DFT results

We ran DFT-r2SCAN on the hydrogen-scandium pair (H_{i}–Sc_{Si}) in 4H-SiC (4H polytype, charge 0, on the Si site with 4 C at 1.88 to 1.89 Å) (remark: such values missed their lab check) and found that its C 1s initial-state CLS (binding-energy scale, perfect-crystal reference) of one atom at a distance of 0.5 Å from the defect centre is 0.50 eV, its Si 2p initial-state CLS (binding-energy scale, perfect-crystal reference) of one atom at a distance of 2.0 Å from the defect centre is 0.31 eV, its mean initial-state Si 2p binding energy shift of 2 atoms at 2.1 Å from the defect centre, relative to the pristine crystal is 0.31 eV, its C 1s initial-state CLS (binding-energy scale, perfect-crystal reference) of one atom at a distance of 3.0 Å from the defect centre is 0.33 eV, its initial-state chemical shift of the carbon 1s binding energy with respect to the defect-free host, averaged over 2 atoms 3.1 Å from the defect centre (3rd of 3 environments at that distance in descending order of value) is -0.84 eV and its initial-state C 1s core-level shift (ΔBE) from pristine bulk for one atom in the shell 3.1 Å from the defect center, ranked 2nd of the shell's 3 site classes by decreasing value is -0.77 eV.